Computed values

Compound & Space group & Theory & Remark & Magnetic moment per atom [Bohr magnetons per atom] \\
\hline
CaIr2Ge2 & I4/mmm & PBE & - & 0.00 \\
Heusler Fe2VSi & - & PBE & - & 0.00 \\
D022-TiNi3 & - & r2SCAN & - & 0.04 \\
Na3RhH6 & P2_1/c & r2SCAN & - & 0.00 \\
Cs2SiS3 & C2/m & r2SCAN+rVV10 & - & 0.00 \\
CaY2ZrO6 & P2_1 & r2SCAN & - & 0.00 \\
Na9Sr3Ni3MoF24 & P1 & r2SCAN & the magnetic order is undecided & 0.23 \\
K4BaF6 & C2/m & HSE06 & - & 0.00 \\
TiCdB & P63/mmc & r2SCAN & - & 0.00 \\
AgRhO3 & Im-3 & PBE & - & 0.10 \\
RbAlW2O8 & P-3m1 & r2SCAN & - & 0.00 \\
P4S3Br2 & P2_1/m & r2SCAN+D4 & - & 0.00 \\